Simulation summary

formula & system & method & mean bond length from Au to Cl [Å] & number of hydrogen bonds donated to the outer waters & number of hydrogen bonds accepted from the outer waters \\
\hline
aqueous [AuCl2]⁻ & linear, singlet & B3LYP-D4/C-PCM with 12 explicit outer waters & 2.325 & 0.00 & 5 \\